Computed values

* RuNiCuAl2 (#107): DFT (LDA) electronic density of states near the Fermi level (within about 0.2 eV) 0.433 states/eV per atom